DFT results

| crystal | symmetry | system | functional | remark | surface energy γ [J/m²] |
|---|---|---|---|---|---|
| (001)-oriented BaH4O2Br2 surface | C2/c | 7.6 Å film | r2SCAN+D3(BJ)-ATM | - | 0.28 |
| (100)-oriented Ag3AsSe4 surface | Pmn21 | 11.9 Å film | DFT (PBEsol) | - | 0.26 |
| Hf2TiGe2 | P4/mbm | (100) surface, 10.3 Å film | DFT-LDA | doubtful: it includes the strain energy of another functional's geometry | 2.68 |
| (110)-oriented BaSr2Zn surface | P4/mmm | 8.4 Å film | r2SCAN meta-GGA | - | 0.40 |
| (11-20)-oriented Sc5C surface | R-3m | 6.5 Å film | HSE06 hybrid DFT | doubtful: it includes the strain energy of another functional's geometry | 1.50 |
| (101)-oriented Co4CuAl5 surface | P4/mmm | 11.1 Å film | HSE06 hybrid DFT | doubtful: it includes the strain energy of another functional's geometry | 1.50 |
| (110)-oriented MoNiCu2 surface | P4mm | 9.1 Å film | HSE12s | doubtful: it includes the strain energy of another functional's geometry | 2.07 |
| K2SrCd2O4 | C2/m | (010) surface, 7.4 Å film | HSE06 hybrid DFT | - | 0.60 |
| (100)-oriented KNa2VSe4 surface | I-42m | 7.5 Å film | PET-OMAD-S (machine-learned potential) | - | 0.17 |
| (001)-oriented FeB-type HfSi surface | Pnma | 5.2 Å film | DFT (PBEsol) | - | 2.55 |
| (010)-oriented Pb2CdSeTe2 surface | Imm2 | 9.3 Å film | MS-PBEl | doubtful: it includes the strain energy of another functional's geometry | 0.15 |
| Pt5Sn | C2/m | (100) surface, 12.5 Å film | DFT (PBEsol) | - | 2.01 |
| (10-10)-oriented Ca3PtAl3Sn2 surface | P-62m | 18.8 Å film | HISS+SOC | doubtful: it includes the strain energy of another functional's geometry | 0.93 |
| WFePt2 | P4/mmm | (110) surface, 5.8 Å film | HSE06 hybrid DFT | doubtful: it includes the strain energy of another functional's geometry | 2.69 |
| (010)-oriented VPd5 surface | Cmmm | 11.4 Å film | HSE06 hybrid DFT | doubtful: it includes the strain energy of another functional's geometry | 1.29 |
| (110)-oriented Nb2VW surface | Fm-3m | 9.0 Å film | PET-OMat-S (machine-learned potential) | - | 2.28 |
| (100)-oriented BaH2TeO2F4 surface | Pmn21 | 16.4 Å film | DFT (PBEsol) | - | 0.20 |
| (11-20)-oriented Ni2Ag2In5Bi surface | P3m1 | 6.8 Å film | DFT (PBEsol) | - | 0.66 |
| (001)-oriented MoPt2 surface | Immm | 16.5 Å film | PET-OMat-S (machine-learned potential) | - | 2.11 |
| (10-10)-oriented Ca3AuIn3Ge2 surface | P-62m | 19.0 Å film | r2SCAN meta-GGA | - | 0.85 |
| (11-20)-oriented CuGePSe surface | R3m | 9.6 Å film | HSE06 hybrid DFT | doubtful: it includes the strain energy of another functional's geometry | 0.49 |
| (11-20)-oriented Sc4GaGeC2 surface | P-6m2 | 8.2 Å film | HSE06 hybrid DFT | doubtful: it includes the strain energy of another functional's geometry | 1.51 |
| (10-10)-oriented Y3IrNi2Al3 surface | P-62m | 6.0 Å film | r2SCAN meta-GGA | - | 1.52 |
| (110)-oriented WMo9 surface | P4/mmm | 4.4 Å film | HSE06 hybrid DFT | doubtful: it includes the strain energy of another functional's geometry | 3.13 |